Calculated properties

harmonic transition-state theory on rev-vdW-DF2 gives the reaction (CH3)2NNH2* → N(CH3)2* + NH2* on Mo(110) precovered with 10.7 O per nm² (1.12 nm² cell) (remark: this method missed its lab check on clean surfaces' barriers; the layer rearranges into a higher form than its reference, and a lower one may exist; the layer has a lower arrangement that the search missed) a base-10 logarithm of the forward reaction rate constant in s⁻¹ at 200 °C of 6.8, a base-10 logarithm of the forward reaction rate constant in s⁻¹ at 300 °C of 8.0 and a base-10 logarithm of the forward reaction rate constant in s⁻¹ at 400 °C of 8.8. harmonic transition-state theory on RPBE//rev-vdW-DF2 predicts that the H-elimination step cyclo[C(CH2CH3)CH(O)CHCHCH]* → cyclo[C(CHCH3)CH(O)CHCHCH]* + H* on an Rh(100) slab has a base-10 logarithm of the forward reaction rate constant in s⁻¹ at 200 °C of 8.9, a base-10 logarithm of the forward reaction rate constant in s⁻¹ at 300 °C of 9.6, a base-10 logarithm of the forward reaction rate constant in s⁻¹ at 400 °C of 10.1 and a log10 of the reverse reaction rate per site in s⁻¹ at unit coverages and 300 °C of 7.9. harmonic transition-state theory on r²SCAN+rVV10//rev-vdW-DF2 predicts that the reaction Al(CH3)2Cl* → Al(CH3)2* + Cl* on Al-terminated θ-CuAl2(001) precovered with 2.2 hfac per nm² (1.83 nm² cell, hfac: hexafluoroacetylacetonate) (remark: the same calculation in rev-vdW-DF2 missed its lab check on clean surfaces' barriers; the layer rearranges into a lower form than its reference; the layer has a lower arrangement that the search missed; the surface itself rearranges; counts from the reactant's rearranged layer; the top may be too high, as its layer is in a higher form than the reactant's; the search may have missed a lower arrangement of the layer; may be too fast, as any rise to the separated fragments isn't counted) has a base-10 logarithm of the forward reaction rate constant in s⁻¹ at 200 °C of 7.7, a base-10 logarithm of the forward reaction rate constant in s⁻¹ at 300 °C of 8.6 and a base-10 logarithm of the forward reaction rate constant in s⁻¹ at 400 °C of 9.2. harmonic transition-state theory on RPBE//rev-vdW-DF2 gives the reaction Ir(MeCp)(cod)* + O* → Ir(cyclo[C(CH2)CHCHCHCH])(cod)* + OH* on Ir(211) precovered with 7.7 O per nm² (1.82 nm² cell, cod: 1,5-cyclooctadiene) (remark: an adsorbed state may be short-lived; may be too fast, as any rise to the separated fragments isn't counted) a base-10 logarithm of the per-site forward rate constant in s⁻¹ at 200 °C and unit coverages of 2.0, a base-10 logarithm of the per-site forward rate constant in s⁻¹ at 300 °C and unit coverages of 3.9 and a base-10 logarithm of the per-site forward rate constant in s⁻¹ at 400 °C and unit coverages of 5.3. harmonic transition-state theory on rev-vdW-DF2 predicts that N2H4* → NH2NH* + H* on Ru(0001) at a DMPD precoverage of 1.3 nm⁻² (1.59 nm² cell, dmpd: 2,4-dimethylpentadienyl) (remark: this method missed its lab check on clean surfaces' barriers) has a base-10 logarithm of the forward reaction rate constant in s⁻¹ at 200 °C of 7.1, a base-10 logarithm of the forward reaction rate constant in s⁻¹ at 300 °C of 8.2, a base-10 logarithm of the forward reaction rate constant in s⁻¹ at 400 °C of 9.1 and a log10 of the reverse reaction rate per site in s⁻¹ at unit coverages and 300 °C of 1.2. harmonic transition-state theory on optB88-vdW//rev-vdW-DF2 predicts that SiH3I* → SiH3* + I* on the Ni/Si-terminated NiSi(010) surface (lattice parameters b < a < c) (remark: the same calculation in rev-vdW-DF2 missed its lab check on barriers; it probably has a faster way to split) has a base-10 logarithm of the forward reaction rate constant in s⁻¹ at 200 °C of 12.3, a base-10 logarithm of the forward reaction rate constant in s⁻¹ at 300 °C of 12.4, a base-10 logarithm of the forward reaction rate constant in s⁻¹ at 400 °C of 12.4 and a log10 of the fraction of gas-phase collisions with the surface that lead to reaction at 300 °C of 0.0. harmonic transition-state theory on RPBE//rev-vdW-DF2 gives the loss of one H atom from adsorbed HCO to the Al/Ru-terminated RuAl(110) surface, leaving CO* and H* a base-10 logarithm of the forward reaction rate constant in s⁻¹ at 200 °C of 9.7, a base-10 logarithm of the forward reaction rate constant in s⁻¹ at 300 °C of 10.3, a base-10 logarithm of the forward reaction rate constant in s⁻¹ at 400 °C of 10.8 and a log10 of the reverse reaction rate per site in s⁻¹ at unit coverages and 300 °C of -2.0. harmonic transition-state theory on RPBE//rev-vdW-DF2 predicts that the reaction Ni(Me-amd)2* → Ni(Me-amd)* + Me-amd* on Al/Ni-terminated NiAl(110) precovered with 11.0 H per nm² (1.64 nm² cell, Me-amd: N,N'-dimethylacetamidinate) (remark: the barrier may be far too high, as the path may not begin at the reactant's lowest pose; may be too fast, as any rise to the separated fragments isn't counted) has a base-10 logarithm of the forward reaction rate constant in s⁻¹ at 200 °C of 2.0, a base-10 logarithm of the forward reaction rate constant in s⁻¹ at 300 °C of 4.1, a base-10 logarithm of the forward reaction rate constant in s⁻¹ at 400 °C of 5.6 and a common logarithm of the reaction probability per surface collision from the gas phase at 300 °C, layer blocking not included of -13.6.